Task: estimate the r2SCAN result for HfO2 [P2_1/c] (baddeleyite, a < b < c, β = 100°, uniaxial tensile stress along [101]).
Answer: length of the most stretched Hf–O bond at 0% tensile strain 2.239 Å, length of the most stretched Hf–O bond at 1% tensile strain 2.263 Å, length of the most stretched Hf–O bond at 2.5% tensile strain 2.303 Å, length of the most stretched Hf–O bond at 3.8% tensile strain 2.348 Å, length of the most stretched Hf–O bond at 4.4% tensile strain 2.372 Å and length of the most stretched Hf–O bond at 5% tensile strain 2.400 Å